First-principles data

Ir₄PtAl₅ (space group No. 123), (1 1 0) surface, 6.2 Å thick by r²SCAN → surface energy 2.19 J/m2
Hf₄AuS₈ (space group No. 216), (0 0 1) surface, 10.4 Å thick by r²SCAN (remark: doubtful: it includes the strain energy of another functional's geometry) → surface energy 0.39 J/m2
Ta₂SnO₆ (space group No. 12), (0 1 0) surface, 7.7 Å thick by MACE-MPA-0 (machine-learned potential) → surface energy 0.51 J/m2
Sc₂Ni₆Si (space group No. 164), (0001) surface, 5.3 Å thick by GGA-PBEsol → surface energy 1.81 J/m2
ordered Mg₀.₅Zn₀.₅O (space group No. 115), (1 0 0) surface, 11.3 Å thick by r²SCAN → surface energy 1.33 J/m2
Pt5In (space group Cmmm), (010) surface, 6.0 Å film by r²SCAN-L (remark: doubtful: it includes the strain energy of another functional's geometry) → surface energy 1.72 J/m2
ScSbTe (space group No. 62), (0 1 0) surface, 6.1 Å thick by r²SCAN → surface energy 0.75 J/m2
Co₂AuCu₃Sn₆ (space group No. 149), (112̄0) surface, 10.6 Å thick by rMS-RPBEl (remark: doubtful: it includes the strain energy of another functional's geometry) → surface energy 1.00 J/m2
La₂FeAlO₆ (space group No. 87), (1 0 0) surface, 5.4 Å thick by r²SCAN (remark: not the ground state) → surface energy 1.11 J/m2
Hf₃NbAl₂C₂ (space group No. 156), (112̄0) surface, 4.8 Å thick by HISS (remark: doubtful: it includes the strain energy of another functional's geometry) → surface energy 2.64 J/m2
BaMgY₂O₅ (space group No. 71), (1 0 0) surface, 5.6 Å thick by TPSS (remark: doubtful: it includes the strain energy of another functional's geometry) → surface energy 1.29 J/m2
MoCo₃Al₂ (space group No. 123), (1 1 0) surface, 3.9 Å thick by GGA-PBEsol → surface energy 2.70 J/m2